Calculated properties

When a (100) slab of ordered Hf0.25Zr0.25Ti0.5O2 (I-4m2, no. 119) (film thickness 3.4 Å) is calculated with DFT (PBEsol) (remark: doubtful: it includes the strain energy of another functional's geometry), the surface energy per unit area is 0.88 J/m^2.

We ran PET-MAD-S 1.6 (machine-learned potential) on ordered SnTe0.75Se0.25 (Pm-3m, no. 221) and found that its formation energy per atom is -0.30 eV/atom.

We ran DFT (PBEsol) on a neutral vacancy on the Cl sublattice (site 1 of 2) in a sheet of ordered ZrNCl0.75Br0.25 (36-atom simulation cell, with respect to the elemental phases) and found that its formation enthalpy is 4.09 eV.

When a (010) slab of FePdNi (Imm2, no. 44) (film thickness 5.3 Å) is calculated with DFT-LDA, the workfunction is 4.92 eV.

When As2CrO6 (P-31m, no. 162) is calculated with DFT (PBEsol) (remark: doubtful), the average nearest-neighbor distance ⟨dNN⟩ is 1.899 angstrom, the cell length a is 4.858 angstrom, the cell parameter along the c axis is 4.470 angstrom and the avg. distance from As to its 6 NNs is 1.873 angstrom.

We ran HSE06+D3(BJ) on a (110) slab of rock-salt lithium chloride (Fm-3m, no. 225) (film thickness 3.6 Å) and found that its computed Eg^dir is 6.456 eV. In experiments on bulk LiCl (rock-salt, Fm-3m), the band gap is 9.5 eV (approximate).

We ran DFT (PBE) on P replacing Si in β-silicon carbide (substitution level 1/16) and found that its ΔE_sub is 1.45 eV.

We ran SCAN on a (100) slab of TiMo (Cmmm, no. 65) (film thickness 10.9 Å) and found that its N(E) within ~0.2 eV of EF is 1.173 states/eV per atom.